Simulation summary

Calculations on P-3m1 La2O2S(0001) on Pm-3m BaSnO3(100) with r²SCAN+rVV10 with HSE06 band edges yield a valence band offset (film relative to the substrate) of 1.08 eV and a conduction band offset (film relative to the substrate) of 2.58 eV.

Calculations on hexagonal CdSe (10-10) with a rhombohedral Zn$_2$SiO$_4$ (21-31) overlayer with r²SCAN+rVV10 with HSE06 band edges yield a valence band offset (film relative to the substrate) of -1.63 eV and a conduction band offset (film relative to the substrate) of 1.76 eV.